formula	symmetry	system	method	remark	surface energy per unit area [J/m^2]
Cd4Te3S	#25	(001) face	r2SCAN+rVV10	-	0.49
Pd2InAl	#225	(111) face	r²SCAN	-	1.21
Na2ZnPtO4	#10	(111) face	r²SCAN	-	1.01
BaRhPb	#12	(100) face	r2SCAN+rVV10	-	0.60
SrNiSn3	#107	(112) face, no spin	r²SCAN	-	0.66
Mg6GaGe2	#189	(10-12) face	r2SCAN+rVV10	perhaps lowered by a distortion	0.97
SmAuGa	#62	(210) face	r²SCAN	perhaps lowered by a distortion	1.15
Ba2ZnTeO6	#12	(31-1) face	r²SCAN	-	1.02
Zn4Se3S	P-43m	(331) surface	r²SCAN	-	0.60
Sc3AsTe	#11	(001) face	r2SCAN+rVV10	-	1.01
SrAl2O4	C2	(100) surface	r2SCAN+rVV10	-	1.60
silicon diselenide	#122	(100) face	r2SCAN+rVV10	-	0.81
Sr3Mg7Ga4	#12	(100) face	r²SCAN	-	0.80
Fe5Co	#65	(110) face	r²SCAN	-	2.67
SnV4O12	#5	(11-1) face	r2SCAN+rVV10	may be polar	0.67
Sc8RuAg2	#12	(10-1) face	r²SCAN	-	1.23
Ca3Al4Si6	#164	(10-11) face	r²SCAN	-	0.79
Ag2BeSiS4	I-4	(101) surface	r2SCAN+rVV10	-	0.63
Ta2V3Si	#194	(21-30) face	r²SCAN	-	2.82
CsHoTe2	P63/mmc	(10-12) surface	r2SCAN+rVV10	-	0.47
DyTiSbO6	Pna21	(210) surface	r²SCAN	-	1.26
InSiS3	#162	(0001) face	r²SCAN	-	0.03
ErIrGe	#62	(100) face	r²SCAN	-	1.56
Mo3Pd2N	P4132	(221) surface	r²SCAN	-	2.47